Simulation summary

compound  system  method  binding energy of the two layers [J/m²]
Po3Bi2  ultrathin sheet, two layers, turned 180°, Po over a deeper Po  DFT (LDA)  0.420
Te2Se  ultrathin sheet, two layers, turned 180°, Te over Se  DFT (LDA)  0.140
SiS2  sheet, two layers, turned 180°, S over a deeper S  r2SCAN+D3(BJ)  0.302
GeP (germanium monophosphide)  ultrathin sheet, two layers, parallel, P over P  MACE-MPA-0+D3(BJ) (machine-learned potential)  0.323
NiO2 (nickel(IV) oxide)  ultrathin sheet, two layers, parallel, O over a deeper O  DFT (LDA)  0.170
magnesium gallium sulfide Mg2Ga2S5  ultrathin sheet, two layers, parallel, S over Ga  rVV10  0.319
ZnSnO3 (zinc tin trioxide)  ultrathin sheet, two layers, parallel, O over Zn  DFT (LDA)  0.745
WSTe  ultrathin sheet, two layers, turned 180°, S over Te  DFT (LDA)  0.100